Computed values

monoclinic ordered Mg₀.₈Zn₀.₂O [C2/m, monoclinic], Fᵢ defect | the study of a defect (r2SCAN, against HSE06's band edges) | defect's formation energy in mid-gap, under the growth that favours it: 4.69 eV | mid-gap cost of interstitial F from its element: 1.36 eV